DFT results

formula  symmetry  theory  shear modulus of elasticity [GPa]  modulus of elasticity in tension [GPa]
silver titanium selenide (Ag2TiSe3)  C2/m  r2SCAN meta-GGA  12  33
intermetallic Mn12Fe17  I-43m  r2SCAN meta-GGA  62  157